DFT results

Task: estimate the r2SCAN+rVV10 result for cubic In15GaN16 in I-43m, no. 217.
Answer: volume 15.2 Å³/atom

Task: estimate the r²SCAN result for ZnRe3N6 in P63/mcm.
Answer: net magnetic moment 0.00 μB/atom

Task: estimate the r²SCAN result for trigonal Ag5Cr3O12 in P-3m1, no. 164.
Answer: density 5.58 g/cm³, energy above competing phases 23 meV/atom, cohesive energy 4.12 eV/atom and states at Fermi level 0.26 per eV per atom

Q: What does r²SCAN give for CeCuZn7Co15S32 in R3m?
A: The net magnetic moment is 0.00 μB/atom.

Task: estimate the r²SCAN result for orthorhombic La2SeS2 in Pnma, no. 62.
Answer: shear modulus 35 GPa and Young's modulus 90 GPa

Q: What does r²SCAN give for tetragonal V5W3Re10Al2(112) in I4/mmm, no. 139?
A: The surface energy is 3.79 J/m2.

Task: estimate the r2SCAN+rVV10 result for monoclinic GeNb2Mo2S8 in P21/c, no. 14.
Answer: shear modulus 48 GPa and Young's modulus 117 GPa

Q: What does DD-r2SCANH with spin-orbit coupling give for triclinic Ba16TiOsW6O40 in P1, no. 1?
A: The computed band gap is 2.57 eV.

Q: What does r²SCAN give for orthorhombic TlNbB2O6 in Pna21, no. 33?
A: The shear modulus is 26 GPa and the Young's modulus is 64 GPa.

Q: What does DD-RSH-CAM with spin-orbit coupling give for monoclinic Ac2MgHfS6 in P21/c, no. 14?
A: The computed excess of the least direct gap over the band gap by DD-RSH-CAM is 0.13 eV.

Task: estimate the RPBE result for tetragonal Ni3CuZn4(104) in P4/mmm, no. 123 (remark: relaxed again to a volume 8% larger than its try's).
Answer: adsorption energy of H by RPBE -0.37 eV, adsorption energy of CH3 by RPBE 1.07 eV and adsorption energy of H less that of CH3 by RPBE -1.44 eV

Q: What does r²SCAN give for orthorhombic TiTa6WP8 in Cmm2, no. 35?
A: The volume is 15.5 Å³/atom.

Q: What does r²SCAN give for UZr3C4 in I4/mmm?
A: The shear modulus is 143 GPa and the Young's modulus is 355 GPa.

Q: What does r2SCAN+rVV10 give for triclinic As23Se2S24Br23(201) in P1, no. 1?
A: The surface energy is 0.14 J/m2.

Q: What does r²SCAN give for triclinic YB3O6 in P1, no. 1?
A: The shear modulus is 29 GPa and the Young's modulus is 74 GPa.

Q: What does r2SCAN+rVV10 give for trigonal GeSiO4 in P3121, no. 152?
A: The density is 3.59 g/cm³, the energy above competing phases is 62 meV/atom and the cohesive energy is 5.80 eV/atom.